First-principles data

Compound  Case  Theory  Al Bader charge [e]  Outward atomic displacement of Al [angstrom]  Minimum bond length of the Al atom to the surface [angstrom]  Number of remaining Al–surface bonds
α-AlF$_{3}$ (11-20) surface  top Al atom (originally bonded to 5 F) carrying 1 Br (the surface has 1 F fewer), 1.39 nm² slab cell  r2SCAN+rVV10  2.59  0.00  1.76  4